DFT results

* GdTaC2 (space group R-3m): DFT (r2SCAN) states at Fermi level with spin-orbit coupling 0.16 per eV per atom
* Zr3InN (space group C2/m, #12): DFT (r2SCAN) nearest neighbours (Zr–N) 2.24 Å, nearest neighbours (In–In) 2.96 Å
* CaPt6Al12 (space group R-3m): DFT (r2SCAN) bulk modulus 126 GPa
* Ca4TlPbN2 (space group Amm2, #38): DFT (r2SCAN) calculated band gap 0.00 eV
* Fe2SnBr6Cl2 (space group P-3, #147): r2SCAN+U+rVV10 nearest neighbours (Fe–Cl) 2.14 Å, nearest neighbours (Fe–Br) 2.39 Å, nearest neighbours (Sn–Br) 2.95 Å
* As2Se (space group P-3m1, #164): r2SCAN+rVV10 permittivity at 633 nm (ε1) 23, permittivity at 633 nm (ε2) 32
* CaAgP3O9 (space group P-1, #2): DFT (r2SCAN) hole mass (at 21° from [01−1]) 6.2 m_e, hole mass (at 17° from [011]) 8.3 m_e, hole mass (at 7° from the normal to the bc plane) 20 m_e
* Rb3Na2PuF9 (space group P-3m1, #164): r2SCAN+U mean Bader basin volume (Rb) 26.4 Å³, mean Bader basin volume (Na) 7.8 Å³, mean Bader basin volume (Pu) 16.3 Å³, mean Bader basin volume (F) 17.3 Å³
* BiAm3Sn4O14 (space group R-3m, #166): DFT (r2SCAN) sizes of spin moments (with spin-orbit coupling, Am) 5.21 μB, net spin moment (with spin-orbit coupling) 17.50 μB per formula unit
* La3TeO6Cl3 (space group P63/m): DFT (r2SCAN) quadrupole coupling size (O) 6.39 MHz, highest NQR line (O) 1.89 MHz
* CoRh2Pt6 (space group C2/m, #12): DFT (r2SCAN) nearest neighbours (Rh–Pt) 2.66 Å, nearest neighbours (Co–Pt) 2.67 Å
* Fr2CuCr4O14·2H2O (space group P-1): r2SCAN+U nearest neighbours (O–H) 0.98 Å, nearest neighbours (Cr–O) 1.58 Å, nearest neighbours (Cu–O) 1.94 Å, nearest neighbours (Fr–O) 3.06 Å